Simulation summary

Fe_3 cluster on Ru(0001) with a 1/4 ML (2×2) O overlayer in hcp hollow sites, lowest-energy configuration found, surface reaction allowed by r2SCAN+rVV10 (remark: it reacts with the surface, and a lower structure may well be missing; the slab's magnetism may be an artefact) -> shortest Fe-Fe distance in the cluster 2.68 Å, nearest-neighbour distance to surface O 1.89 Å, net atomic charge summed over the cluster, Bader method 2.27 e, cluster-projected net spin moment, Hirshfeld scheme 3.3 μB, cluster–support adhesion energy, E$_{adh}$ (gas-phase cluster fixed in the adsorbed geometry as reference, positive for binding) 10.40 eV
Fe_4/ML-MoSe$_{2}$ (ML = monolayer), lowest-energy structure lying parallel to the surface by r2SCAN+rVV10 (remark: the flat form isn't level) -> shortest Fe-Fe distance in the cluster 2.30 Å, nearest-neighbour distance to surface Se 2.36 Å, net atomic charge summed over the cluster, Bader method 0.99 e, cluster-projected net spin moment, Hirshfeld scheme 12.4 μB, cluster–support adhesion energy, E$_{adh}$ (gas-phase cluster fixed in the adsorbed geometry as reference, positive for binding) 2.80 eV
3-atom Fe cluster on bare C54-TiSi$_{2}$(001), lowest-energy configuration found, surface reaction allowed by r2SCAN+rVV10 (remark: may include a change of the surface itself; it reacts with the surface, and a lower structure may well be missing; its magnetic state differs between methods; the thin slab distorts; the surface is metastable, as it has a lower form) -> shortest Fe-Fe distance in the cluster 2.41 Å, nearest-neighbour distance to surface Si 2.20 Å, net atomic charge summed over the cluster, Bader method -1.15 e, cluster-projected net spin moment, Hirshfeld scheme 5.6 μB, cluster–support adhesion energy, E$_{adh}$ (gas-phase cluster fixed in the adsorbed geometry as reference, positive for binding) 11.19 eV